Calculated properties

According to HSE06-D3(BJ)//r2SCAN+rVV10 with a CCSD(T) cluster correction, the etch step (*O)3Zr(OH) + HCl(g) → (*O)3ZrCl + H2O(g) (HCl replacing OH; Zr in place of the reacting Si atom) on α-cristobalite SiO2(101) with 4.9 single silanols per nm² (1.63 nm² cell) (remark: not checked against measurements) has an adsorption energy ΔE_ads of the unreacted species (more negative = more strongly bound) of -0.53 eV.
According to r2SCAN-D4/SMD//B3LYP-D4 with no outer waters, the aqueous conversion of [Ce(C5H7O2)(H2O)6]³⁺ (square antiprismatic, singlet, ligand bound by 2 carbonyl O) to [Ce(C5H7O2)(H2O)8]³⁺ (bicapped square antiprismatic, singlet, ligand bound by 2 carbonyl O) (balanced by liquid water; ligand, in any protonation state: acetylacetonate) (remark: not checked against measurements) has a standard free energy change ΔG° at 25 °C of 24.5 kJ/mol.
According to rev-vdW-DF2, (CH3)2NNH2 adsorbed on Ir(111) precovered with 1.9 hfac per nm² (1.61 nm² cell, hfac: hexafluoroacetylacetonate) (remark: this method missed its lab check on clean surfaces; the clean surface's cell may differ in width) has an adsorption energy relative to that on the clean surface (positive = destabilized) of -0.35 eV.
At the LDA level, wurtzite-structure AlN with 6.25% cation-site occupancy by silicon and 2.08% charge-compensating metal-site vacancies ((0001)-oriented film at 0% biaxial strain, single Al44Si3N48 special quasirandom structure, lowest unconstrained polarization-switching path found for 48 formula units) (remark: not checked against measurements) shows a transition-state energy for polarization switching, relative to the initial polar state of 73.1 meV per formula unit.
According to PBEsol, randomly distributed Mg_Al substitutional defects in IrAl [Pm-3m] (c = 25.0/100 per lattice site, or 50% relative to Al sites only) has a density of 13.0 g/cm³ and a volume dilatation referred to a perfect lattice of as many sites (uncertain by no less than 0.5 percentage points) of 4.0 %.
At the r²SCAN level, substitutional Zn on the Ga site adjacent to an interstitial Li atom in zinc-blende GaAs [F-43m] (charge 0, atom: As with 3 Ga at 2.45 to 2.47 Å, 1 Li at 2.46 Å and 1 Zn at 2.50 Å, 2.5 Å from the defect) shows a ground-state Bader charge of As of -0.82 e and a Δq_Bader(As) relative to the pristine bulk of -0.15 e.
At the r²SCAN level, an O atom (bonded to 4 In; 3.87 Å from the defect) at interstitial H (charge -1; as a hydroxyl; nearest metals In at 2.6 Å, In at 2.6 Å, In at 3.0 Å, In at 3.0 Å and Ga at 3.2 Å) in non-crystalline In-Ga oxide of metal composition In:Ga = 3:1 (remark: such values missed their lab check; a learned potential made the glass; it may ionize in a larger cell; metals trap two of the electrons, and in HSE06 such forms are almost never as stable as charge +1; includes a lasting rearrangement of the glass) shows a C_Q(¹⁷O) of -2.73 MHz and an EFG asymmetry parameter η of 0.43.
According to r2SCAN+rVV10, a near-interface oxygen vacancy in the a-Al2O3/SnO(001) stack (2.7 Å into the amorphous Al2O3 from interface 1, total charge +1, reaction: H in the O vacancy → the vacancy + H on a nearby anion) (remark: one path at one site in one model; not checked against measurements) has a forward activation energy of 2.27 eV.
At the HSE06 on r2SCAN geometries level, a Ga atom (neighbours O at 1.91, 1.91, 1.95, 1.96, 1.98 and 2.29 Å; nearest metal Ga at 2.88 Å; 2.48 Å from the defect) at interstitial H (charge +1; as a hydroxyl; nearest metals Ga at 2.4 Å, Ga at 2.5 Å, Ga at 2.5 Å, Ga at 2.6 Å and Ga at 3.0 Å) in amorphous-phase Ga2O3 (remark: such values missed their lab check; a learned potential made the glass) shows a ⁷¹Ga quadrupolar coupling constant C_Q of 11.8 MHz and an EFG asymmetry parameter η of 0.68.
According to r2SCAN-D4//ωB97X-D3(BJ), an intermediate local minimum on the potential energy surface of the gas-phase protolysis PtF6 + CH3SH → Pt(CH3S)F5 + HF (triplet, whose only reacting bonds are the old Pt-F and the new H-F) (remark: not checked against measurements; strong spin-orbit coupling is left out) has a H − H(separated reactants) at 298 K of -172.2 kJ/mol.
According to HSE06, C interstitial defect in the vicinity of the nitrided SiO2/4H-SiC{0001} polar-face interface (0.6 Å into the amorphous SiO2 from interface 2, the C face, (000-1), of 4H-SiC against nitrided SiO2, bonded to 1 N + 1 O + 1 Si at charge +2, bonded to 1 N + 1 O + 2 Si at charge -2) (remark: one site in one model; its depth differs with its charge) has a M_tot (spin) for charge state +1 of 1 Bohr magnetons, a shortest bond length of the C atom, to N, charge state +1 of 1.215 Å, an IAO atomic charge of C for the defect in charge state +1 of -0.21 e and a Hirshfeld spin on the main spin-bearing atom, N, q = +1 of 0.48 Bohr magnetons.
At the r²SCAN level, an In atom (with a share of the trapped electrons; neighbours O at 2.12, 2.16, 2.24 and 2.29 Å; nearest metal In at 3.07 Å; 1.69 Å from the defect) at an O vacancy (charge 0; the missing O was bonded to 4 In; nearest metals In at 1.7 Å, In at 1.9 Å, In at 2.3 Å, In at 2.4 Å and Ga at 3.5 Å) in non-crystalline In-Ga oxide of metal composition In:Ga = 2:1 (remark: such values missed their lab check, which had only other elements; a learned potential made the glass; it may ionize in a larger cell) shows a nuclear quadrupole interaction constant C_Q(¹¹⁵In) of 168 MHz and an EFG asymmetry parameter η of 0.78.